formula & method & O* coverage [ML] \\
\hline
oxygen on the Ru(0001)-supported Pt monolayer following 1000 L O2 exposure at 450 K & kinetic Monte Carlo on PET-MAD (a learned potential) & 0.37 \\
oxygen on the (0001) face of ruthenium after a 3-langmuir dose of O2 at 300 K & kinetic Monte Carlo on the mean of r2SCAN and BEEF-vdW & 0.34 \\
oxygen on the (111) face of platinum after a 300-langmuir dose of O2 at 600 K & kinetic Monte Carlo on PET-MAD (a learned potential) & 0.48 \\
oxygen on the (110) face of tungsten after a 1000-langmuir dose of O2 at 250 K & kinetic Monte Carlo on the mean of r2SCAN and BEEF-vdW & 1 \\
oxygen on V(110), after 300 L of O2 at 700 K & kinetic Monte Carlo on PET-MAD (a learned potential) & 0.98 \\
oxygen on the (110) face of niobium after a 100-langmuir dose of O2 at 300 K & kinetic Monte Carlo on PET-MAD (a learned potential) & 0.87 \\
oxygen on the Ru(0001)-supported Rh monolayer following 1 L O2 exposure at 200 K & kinetic Monte Carlo on PET-MAD (a learned potential) & 0.34 \\
oxygen on the (0001) face of cobalt after a 30-langmuir dose of O2 at 400 K & kinetic Monte Carlo on PET-MAD (a learned potential) & 0.69 \\
oxygen on the Ru(0001)-supported Pd monolayer following 30 L O2 exposure at 400 K & kinetic Monte Carlo on the mean of r2SCAN and BEEF-vdW & 0.00 \\
oxygen on the (111) face of iridium after a 10-langmuir dose of O2 at 450 K & kinetic Monte Carlo on the mean of r2SCAN and BEEF-vdW & 0.42 \\
oxygen on Ag(111), after 1000 L of O2 at 250 K & kinetic Monte Carlo on PET-MAD (a learned potential) & 0.23 \\
oxygen on Rh(111), after 300 L of O2 at 600 K & kinetic Monte Carlo on PET-MAD (a learned potential) & 0.71 \\
oxygen on the (0001) face of zirconium after a 3-langmuir dose of O2 at 300 K & kinetic Monte Carlo on BEEF-vdW (Quantum ESPRESSO) & 0.57 \\
oxygen on the Ir(111)-supported Pt monolayer following 10 L O2 exposure at 450 K & kinetic Monte Carlo on the mean of r2SCAN and BEEF-vdW & 0.00 \\
oxygen on the Au(111)-supported Pd monolayer following 1000 L O2 exposure at 480 K & kinetic Monte Carlo on r2SCAN (our DFT code, hop ceiling: 10, lattice side: 15) & 0.25 \\
oxygen on the (111) face of palladium after a 30-langmuir dose of O2 at 200 K & kinetic Monte Carlo on the mean of r2SCAN and BEEF-vdW & 0.21 \\
oxygen on the (110) face of molybdenum after a 3-langmuir dose of O2 at 350 K & kinetic Monte Carlo on PET-MAD (a learned potential) & 0.54 \\